Simulation summary

When monoclinic K2CdGeSeS3 (space group Cm, No. 8) is calculated with PET-OMat-S (machine-learned potential), the cell volume per atom is 26.7 Å3/atom.
When a (100)-oriented surface of orthorhombic intermetallic AuCu5 (space group Cmmm, No. 65) (9.2 Å thin film) is calculated with r2SCAN meta-GGA, the ⟨dNN⟩ is 2.512 Å, the height difference between the highest and lowest nuclei in the film is 7.529 Å and the minimum interatomic distance is 2.460 Å.